Simulation summary

## pseudomorphic V/Fe(100)
r²SCAN+rVV10 results
remark: this method missed its lab check on wetting; the program warned about an electronic state
ΔE$_f$ (ML 3) per atom vs. unstrained bulk metal: 0.05 eV

## W (110), bare, reaction Mo(CO)6 → Mo(CO)5* + CO* at a full inhibitor layer of ethanethiol (bound by EtSH → C2H5S* + ½ H2; 6.1 per nm²), less one molecule per cell,, 1.48 nm² supercell, gas pressure 10 Pa
transition-state theory on optB88-vdW//r²SCAN+rVV10 results
remark: not checked against measurements; from a constrained structure, not a true saddle; the inhibitors move aside, over an unknown barrier; the top may be a constrained point on the way into the layer; with estimated vibrations
Arrhenius activation energy at 250 °C, relative to the adsorbed state: 0.29 eV
base-10 logarithm of the unimolecular rate constant from the adsorbed state in s⁻¹ at 250 °C: 9.3
log10 of the reaction probability at 250 °C: -4.9

## germanium dangling bond backed by three germanium atoms near the interface between nitrided GeO$_2$ and (001) germanium, 0.9 Å on the Ge side of interface 1, E$_F$ − E$_{VBM}$(Ge) = 0, against free H$_2$ molecules
r2SCAN results
remark: one site in one model; not checked against measurements
formation energy of the defect in charge state 0 relative to the same site passivated by hydrogen: 0.71 eV
formation energy of the defect in charge state -1 relative to the same site passivated by hydrogen: 0.53 eV

## isolated neutral Br–Cs atom pair, lowest electronic state found, relative to the separated-atom limit
scalar-relativistic MP2 results
remark: not checked against measurements
interatomic potential at 2.2 Å: 0.480 eV
interatomic potential at 2.4 Å: -2.035 eV
interatomic potential at 2.6 Å: -3.326 eV

## a shorted capacitor of polar (Pca21) Hf0.5Zr0.5O2 (111) between Pd(111) electrodes, 6 cation planes thick, ordered alloy, fcc Pd strained to fit the film, abrupt single-domain model, polarization counted from cubic fluorite
LDA on r²SCAN+rVV10 geometries results
remark: the same calculation in r2SCAN+rVV10 missed its lab check; includes any change in the interface's bonding
electron barrier change ΔΦ$_n$ upon polarization switching (away from the electrode minus toward it): 0.16 eV

## Ruddlesden-Popper form of Ca$_2$ZrO$_4$, Pbca phase, (001) film at a biaxial misfit strain of 0%, ideal RP parent-cell axes with a ≤ b
PBEsol on r²SCAN+rVV10 geometries results
remark: not checked against measurements
mean Born effective charge Z*$_{aa}$ of Ca: 2.31 e
site-averaged b-axis Born effective charge of calcium: 2.31 e
mean cc component of the Born effective charge tensor of Ca: 2.52 e
mean Born effective charge Z*$_{aa}$ of Zr: 5.71 e
site-averaged b-axis Born effective charge of zirconium: 5.71 e
mean cc component of the Born effective charge tensor of Zr: 4.86 e

## a-SiO$_2$ slab with 4.1 surface OH per nm², reaction [C2H3O2]* + Mo(NtBu)2(NMe2)2 → NMe2* + [C2H3O2]Mo(NtBu)2(NMe2) (Mo(NtBu)2(NMe2)2 = bis(tert-butylimido)bis(dimethylamido)molybdenum) at a full inhibitor layer of acetic acid (bound by AcOH + OH* → C2H3O2* + H2O; 3.4 per nm²), less one molecule per cell,, 1.45 nm² supercell, gas pressure 10 Pa
transition-state theory on r²SCAN+rVV10 results
remark: not checked against measurements; an unconfirmed saddle; one patch of a glass that a learned potential made; the slab has a lower form; with estimated vibrations
base-10 logarithm of the Arrhenius A factor for reaction from the adsorbed precursor state in s⁻¹ at 250 °C: 12.4
base-10 logarithm of the unimolecular rate constant from the adsorbed state in s⁻¹ at 250 °C: 3.6

## monoclinic zirconium(IV) oxide [P2$_1$/c], oxygen–zirconium divacancy, charge -3, spin 1/2, on the O site with 3 Zr at a mean 2.09 Å, about C1 symmetry, nucleus: Zr with 6 O at 2.04 to 2.26 Å, with the most spin
PBEsol on HSE06 geometries results
Voronoi spin population of the atom: 0.364 electrons

## w-aluminium nitride, N-site C, total spin moment of 2 μB in the +1 charge state and 1 μB in the 0 charge state
HISS results
remark: such values missed their lab check
Franck–Condon energy E$_{FC}$ in final charge state +1, from the ground-state geometry of initial charge state 0: 0.86 eV
Huang–Rhys factor in charge state +1, starting from the geometry of charge state 0: 14
effective phonon frequency ħΩ for charge state +1 in the +1/0 configuration coordinate diagram: 53 meV
Franck–Condon energy E$_{FC}$ in final charge state 0, from the ground-state geometry of initial charge state +1: 0.97 eV
Huang–Rhys factor in charge state 0, starting from the geometry of charge state +1: 14
effective phonon frequency ħΩ for charge state 0 in the +1/0 configuration coordinate diagram: 61 meV

## an O vacancy near the interface of SiO2 on the polar faces of 4H-SiC, 0.9 Å into the amorphous SiO2 from interface 1, the Si face, (0001), of 4H-SiC against SiO2, total charge 0, reaction: Si-Si + H2O → Si-OH + H-Si
HSE06 results
remark: one path at one site in one model; the bonds that change differ from those named; an end point may not be fully relaxed; not checked against measurements
reaction energy: -0.27 eV

## underdense amorphous InGaZnO$_4$ of density 4.75 g/cm³, O atom (neighbours Ga at 1.82 Å (which has 3 O), Ga at 1.88 Å (4 O), In at 2.21 Å (5 O); 2.78 Å from the defect) at an O vacancy (charge +1; the missing O was bonded to 2 In and 1 Ga; nearest metals Ga at 1.9 Å, In at 2.0 Å, In at 2.5 Å, Ga at 3.3 Å and In at 3.7 Å)
HSE06 on r²SCAN geometries results
remark: a learned potential made the glass; this form is never the stable one in HSE06
s contribution to the local spin moment in the PAW sphere: 0.004 electrons
on-site p spin magnetisation within the PAW radius: 0.056 electrons

## zinc blende boron monoarsenide, As-site S
DD-RSH-CAM results
remark: a further charge may be stable; this method missed its lab check
upper limit of the stable charge-state range: 1 e
lowest stable defect charge state: 0.00 e

## Ca-V co-doped wurtzite AlN with 33.3% Ca and 16.7% V on the cation sites, unstressed, disorder represented by a single Al$_{24}$Ca$_{16}$V$_8$N$_{48}$ quasirandom cell
PBEsol results
remark: the same calculation in r2SCAN+rVV10 missed its lab check
k$_t$^2: 2.9 %

## thermal ALD of Rh on Rh(111) from Rh(CH2CHCH2)(CO)2, then H2O2, doses: 10 Pa for 2 s then 100 Pa for 10 s, with 5 s purges
a mean-field microkinetic model on optB88-vdW//rev-vdW-DF2 (worse than guessing on published processes) results
remark: this model missed its lab check; depends on steps whose barriers are unknown; the model has no sink for the precursor's carbon, so any that stays limits growth; unlimited, CVD-like growth from an endless supply of gas, with solid C favoured
net Rh atom uptake per ALD cycle at 300 °C: 73 atoms/nm²
net Rh atom uptake per ALD cycle at 400 °C: 3100 atoms/nm²

## 2H-WSe2 [P63/mmc], P on W's site
DD-RSH-CAM results
nearest-neighbour P–Se distance, charge state +1: 2.38 Å
magnitude of the P displacement from its lattice site for defect charge +1: 0.82 Å
nearest-neighbour P–Se distance, charge state 0: 2.37 Å
magnitude of the P displacement from its lattice site for defect charge 0: 0.80 Å
nearest-neighbour P–Se distance, charge state -1: 2.38 Å
magnitude of the P displacement from its lattice site for defect charge -1: 0.81 Å

## lone Cu adatom on the Zr-alloyed Mo(110) surface, with Zr in 25% of top-layer sites
PBEsol results
remark: not checked against measurements; the added element's arrangement is assumed
E$_d$ (hopping, easiest direction): 0.684 eV